monoclinic Dy4Ni10Ga21 (space group C2/m); r²SCAN; gallium 4p occupation number per atom 2.2; EF-referenced center of mass of the occupied Ga 4p partial DOS -3.84 eV
hexagonal Mg3Au (space group P63/mmc); r²SCAN; gold 5d occupation number per atom 9.8; EF-referenced center of mass of the occupied Au 5d partial DOS -5.21 eV
monoclinic Cu2Sc2Ge4O13 (space group P21/m); r2SCAN+U; germanium 4p occupation number per atom 1.0; occupied Ge 4p band center relative to the valence band maximum -4.34 eV; oxygen 2p occupation number per atom 5.0; occupied O 2p band center relative to the valence band maximum -2.65 eV
rhombohedral CsICl2 (space group R-3m); r2SCAN+rVV10; cesium 5p occupation number per atom 6.0; occupied Cs 5p band center relative to the valence band maximum -7.05 eV; iodine 5p occupation number per atom 4.8; occupied I 5p band center relative to the valence band maximum -1.83 eV; chlorine 3p occupation number per atom 5.5; occupied Cl 3p band center relative to the valence band maximum -2.20 eV
rhombohedral NpIBrF (space group R3m); r2SCAN+rVV10; bromine 4p occupation number per atom 5.3; occupied Br 4p band center relative to the valence band maximum -3.28 eV; fluorine 2p occupation number per atom 5.4; occupied F 2p band center relative to the valence band maximum -6.40 eV
triclinic Sn2B2O5 (space group P1); r²SCAN; tin 5s occupation number per atom 1.7; occupied Sn 5s band center relative to the valence band maximum -4.08 eV; tin 5p occupation number per atom 1.1; occupied Sn 5p band center relative to the valence band maximum -3.31 eV; boron 2p occupation number per atom 1.1; occupied B 2p band center relative to the valence band maximum -6.65 eV
tetragonal Rb2Hg2SnI4 (space group I4/mmm); r2SCAN+rVV10; rubidium 4p occupation number per atom 6.0; EF-referenced center of mass of the occupied Rb 4p partial DOS -11.85 eV; mercury 5d occupation number per atom 10; EF-referenced center of mass of the occupied Hg 5d partial DOS -6.72 eV; tin 5s occupation number per atom 1.9; EF-referenced center of mass of the occupied Sn 5s partial DOS -6.50 eV
tetragonal Mo2CrSi (space group P42/mmc); r²SCAN; molybdenum 4d occupation number per atom 5.4; EF-referenced center of mass of the occupied Mo 4d partial DOS -3.06 eV; chromium 3d occupation number per atom 5.1; EF-referenced center of mass of the occupied Cr 3d partial DOS -2.39 eV; silicon 3p occupation number per atom 2.9; EF-referenced center of mass of the occupied Si 3p partial DOS -4.30 eV